Formula & Space group & System & Method & Remark & Surface formation energy [J m-2] & expt. \\
\hline
Mg$_5$Pd$_6$Si (magnesium palladium silicide) & Cmmm & (132) surface & DFT (r2SCAN) & - & 1.14 & - \\
(11$\bar{2}$3)-oriented EuHg$_7$Zn$_8$Se$_8$S$_8$ surface & R3m & - & r2SCAN+rVV10 & - & 0.56 & - \\
(110)-oriented wolframite-type magnesium molybdate surface & - & - & DFT (r2SCAN) & - & 0.70 & - \\
Ni$_5$Ge$_3$ (nickel germanide) & C2/c & (010) surface, no spin & DFT (r2SCAN) & - & 1.63 & - \\
AgPt$_2$O$_4$ (silver platinum oxide) & R$\bar{3}$m & (0001) surface & r2SCAN+rVV10 & - & 0.26 & - \\
(101)-oriented Ni$_{20}$Pt$_4$Ge$_{22}$BAs surface & P1 & no spin & DFT (r2SCAN) & - & 1.33 & - \\
(011)-oriented Ba$_3$SnGe$_3$Se surface & Pnma & - & DFT (r2SCAN) & perhaps lowered by a distortion & 0.49 & - \\
Ba$_{16}$OsW$_7$O$_{40}$ (barium osmium tungsten oxide) & Cm & (100) surface & DFT (r2SCAN) & - & 0.62 & - \\
aluminium fluoride (AlF$_3$) & Pm$\bar{3}$m & (110) surface & DFT (r2SCAN) & - & 1.03 & - \\
tantalum(V) oxybromide (TaOBr$_3$) & C2/m & (10$\bar{1}$) surface & r2SCAN+rVV10 & - & 0.14 & - \\
(001)-oriented Ti$_9$O$_2$N$_8$ surface & C2/m & - & DFT (r2SCAN) & - & 1.11 & - \\
(01$\bar{1}$5)-oriented NiAl$_2$GeO$_6$ surface & R3 & - & r2SCAN+U & may be polar & 1.84 & - \\
(21$\bar{3}$0)-oriented wurtzite aluminum arsenide surface & P6$_3$mc & - & r2SCAN+rVV10 & - & 0.91 & - \\
Lu-Ni-Sn compound LuNiSn & Pnma & (210) surface, no spin & DFT (r2SCAN) & - & 1.35 & - \\
VIr4Be3 & Pmmn & (010) surface & DFT (r2SCAN) & - & 2.71 & - \\
K$_3$Na$_3$Bi$_7$Te$_{14}$ (potassium sodium bismuth telluride) & Pm & (001) surface & r2SCAN+rVV10 & - & 0.28 & - \\
MgPdTeO6 & P321 & (10-12) surface & DFT (r2SCAN) & may be polar & 1.29 & - \\
Ag2MgSn3Se2S6 & R-3m & (01-12) surface & DFT (r2SCAN) & may be polar & 0.50 & - \\
(11$\bar{2}$0)-oriented TlLa$_7$GaAl$_7$O$_{24}$ surface & R3 & - & DFT (r2SCAN) & - & 1.41 & - \\
HZO (HfZrO$_4$) & P2$_1$ & (11$\bar{1}$) surface & DFT (r2SCAN) & - & 1.41 & - \\
Y2WIr3 & R-3m & (20-25) surface & DFT (r2SCAN) & - & 2.16 & - \\
rhombohedral graphite (carbon) & - & (0001) surface & r2SCAN+D4 & - & 0.18 & C (graphite, P63/mmc): surface energy = 0.11 J/m² ((0001) face, basal plane, approximate) \\
Ti4CuAu3 & P4mm & (001) surface & DFT (r2SCAN) & - & 1.48 & - \\
Mg4(SO4)3(SeO4) & P-4m2 & (112) surface & DFT (r2SCAN) & - & 0.84 & - \\